tetragonal WIr$_{5}$Ga$_{4}$ in P4/mmm
functional: DFT-r2SCAN
bare plasma frequency ω$_{pl}$: 5.32 eV
square root of the mean-square Fermi velocity: 6.77 ×10⁵ m/s
ρ$_{0λ}$ product: 13.0 ×10⁻¹⁶ Ω m²
plasma frequency along the direction where it is lowest: 5.14 eV
max. plasma freq.: 5.41 eV
product of resistivity and electron mean free path along the most favourable axis: 12.4 ×10⁻¹⁶ Ω m²

cubic V$_{2}$WCr in F$\bar{4}$3m
functional: DFT-r2SCAN
ε′(633 nm): 1.2
dielectric loss factor ε″ at 633 nm wavelength: 31

orthorhombic RbLaZnSe$_{3}$ in Cmcm
functional: r2SCAN+SOC
spin splitting of the valence band: 0.00 meV
α (VB spin splitting): 0.00 eV Å
spin splitting Δ$_{CB}$: 0.00 meV
spin-splitting parameter α of the conduction band: 0.00 eV Å

tetragonal Cu$_{2}$Ag$_{7}$ in I4/mmm
functional: DFT-r2SCAN
electric field gradient (EFG) V$_{zz}$ at copper nuclei: -0.16 ×10²¹ V/m²
asymmetry parameter of the electric field gradient at Cu: 0.00
absolute value of eQV_zz/h at the copper nucleus: 0.875 MHz
highest Cu NQR frequency: 0.437 MHz

Ba2AuP2 in C2/m
functional: r2SCAN+rVV10
imaginary dielectric function ε$_{2}$ (interband only) at 0.5 eV: 2.1
imaginary dielectric function ε$_{2}$ (interband only) at 0.75 eV: 2.7
imaginary dielectric function ε$_{2}$ (interband only) at 1 eV: 4.3
imaginary dielectric function ε$_{2}$ (interband only) at 1.25 eV: 7.0
imaginary dielectric function ε$_{2}$ (interband only) at 1.5 eV: 9.3
imaginary dielectric function ε$_{2}$ (interband only) at 2 eV: 11

orthorhombic Rh$_{7}$Sn$_{3}$B$_{2}$ in Cmmm
functional: DFT-r2SCAN
(ρλ)_max (worst transport axis): 60.8 ×10⁻¹⁶ Ω m²

monoclinic Pt$_{8}$Cu$_{2}$In in C2/m
functional: DFT-r2SCAN
imaginary dielectric function ε$_{2}$ (interband only) at 0.5 eV: 120
imaginary dielectric function ε$_{2}$ (interband only) at 0.75 eV: 78
imaginary dielectric function ε$_{2}$ (interband only) at 1 eV: 63
imaginary dielectric function ε$_{2}$ (interband only) at 1.25 eV: 52
imaginary dielectric function ε$_{2}$ (interband only) at 1.5 eV: 44
imaginary dielectric function ε$_{2}$ (interband only) at 2 eV: 26

CsCe2Se6 in Immm
functional: r2SCAN+rVV10
atomic volume: 30.7 Å3/atom

Sr8Ga2Sn in C2/m
functional: DFT-r2SCAN
μ$_{0M}$: 0.053 T
DOS spin polarization at E$_{F}$: 90 %

orthorhombic Sr$_{2}$GaAlTe$_{5}$ in Cmc2$_{1}$
functional: r2SCAN+rVV10
Bader partial charge averaged over Sr sites: 1.48 e
Bader partial charge averaged over Ga sites: 0.68 e
Bader partial charge averaged over Al sites: 1.87 e
Bader partial charge averaged over Te sites: -1.10 e

Al4Sb2O9 in Pbam
functional: DFT-HSE06
calculated band gap: 4.13 eV

monoclinic C$_{8}$H$_{7}$CuO$_{2}$S in Pc
functional: r2SCAN+rVV10
average Bader volume per Cu atom: 16.1 Å^3
average Bader volume per H atom: 6.0 Å^3
average Bader volume per C atom: 9.5 Å^3
average Bader volume per O atom: 16.1 Å^3
average Bader volume per S atom: 21.1 Å^3

YGaSi in I41md
functional: DFT-r2SCAN
4d-projected electron count per Y site in the occupied bands: 2.2
barycentre of the filled part of the Y 4d band referenced to the Fermi energy: -2.74 eV
4s-projected electron count per Ga site in the occupied bands: 0.9
barycentre of the filled part of the Ga 4s band referenced to the Fermi energy: -8.56 eV
4p-projected electron count per Ga site in the occupied bands: 2.4
barycentre of the filled part of the Ga 4p band referenced to the Fermi energy: -4.22 eV

hexagonal Nb$_{2}$Ni$_{3}$Al in P6$_{3}$/mmc
functional: DFT-r2SCAN
(ρλ)_max (worst transport axis): 12.8 ×10⁻¹⁶ Ω m²
current spin polarization: 13 %

tetragonal Mg$_{4}$AuBi in P4/mmm
functional: DFT-r2SCAN
calculated band gap with SOC: 0.00 eV

tetragonal Ni$_{2}$BiS in I$\bar{4}$2d
functional: DFT-r2SCAN
(ρλ)_max (worst transport axis): 30.3 ×10⁻¹⁶ Ω m²